Simulation summary

Crystal & System & Theory & Remark & Result \\
\hline
clean Si(001)-(2×1) surface with one Ga substituted just below the reaction site & reaction PH3(g) → PH2* + H* (dissociative adsorption) at the two atoms of one dimer (bare Si and bare Si), lateral cell area of 2.36 nm² & r2SCAN+rVV10 & - & TS distance between the P and Si atoms that become bonded 2.28 angstrom; TS distance between the H and Si atoms that become bonded 2.04 angstrom; d(P–H) at the TS (bond cleaved) 1.57 angstrom; lower bound on ν‡ (imaginary mode, absolute value) 919 1/cm \\
bare Si0.5Ge0.5(100), with buckled dimers (p(2×2)) & reaction PH3 → PH2* + H*, 1.22 nm² cell & r2SCAN+rVV10 & one random arrangement of the alloy & P–Si separation at the saddle point for the bond that forms 2.26 angstrom; H–Ge separation at the saddle point for the bond that forms 1.82 angstrom; dTS(P–H) of the bond cleaved in the reaction 1.78 angstrom; lower limit on the imaginary-mode wavenumber at the TS 881 1/cm; ZPE correction to the transition-state energy, relative to the separated reactants -0.04 eV \\